{"formula": "reaction Ru(acac)3* → Ru(CH3C(O)CHC(CH2)O)(acac)2* + H* on Ru(0001) precovered with 5.0 H per nm²", "case": "1.59 nm² cell, acac: acetylacetonate", "xc": "harmonic transition-state theory on rev-vdW-DF2", "remark": "this method missed its lab check on clean surfaces' barriers; the search may have missed a lower arrangement of the layer; any barrier to entering the layer is left out; may be too fast, as any rise to the separated fragments isn't counted", "log10 of the reaction probability per collision from the gas (300 °C, if the layer doesn't block it)": 0.0}
{"formula": "CO2(ads) → CO(ads) + O(ads) on Mo(110) with a preadsorbed CO density of 10.7 nm⁻²", "case": "simulation cell of 1.12 nm² in the surface plane", "xc": "harmonic transition-state theory on rev-vdW-DF2", "remark": "this method missed its lab check on clean surfaces' barriers; any barrier to entering the layer is left out; the saddle is mainly another motion than the bond's breaking", "log10 of the reaction probability per collision from the gas (300 °C, if the layer doesn't block it)": -4.9}
{"formula": "reaction Rh(cod)(Cp)* → Rh(cyclo[CH2CH2CHCHCH2CHCHCH])(Cp)* + H* on Rh(111) precovered with 5.1 O per nm²", "case": "1.57 nm² cell, cod: 1,5-cyclooctadiene", "xc": "harmonic transition-state theory on optB88-vdW//rev-vdW-DF2", "remark": "the same calculation in rev-vdW-DF2 missed its lab check on clean surfaces' barriers; any barrier to entering the layer is left out; may be too fast, as any rise to the separated fragments isn't counted", "log10 of the reaction probability per collision from the gas (300 °C, if the layer doesn't block it)": 0.0}
{"formula": "reaction Ir(EtCp)(cod)* → Ir(cyclo[C(CHCH3)CHCHCHCH])(cod)* + H* on Ir(111) precovered with 3.7 NH per nm²", "case": "1.61 nm² cell, cod: 1,5-cyclooctadiene", "xc": "harmonic transition-state theory on RPBE//rev-vdW-DF2", "remark": "the search may have missed a lower arrangement of the layer; any barrier to entering the layer is left out; may be too fast, as any rise to the separated fragments isn't counted", "log10 of the reaction probability per collision from the gas (300 °C, if the layer doesn't block it)": -20.7}